Ba2YRu0.75Ir0.25O6 in No. 225, random-alloy phase; r2SCAN meta-GGA; formation energy -2.72 eV per atom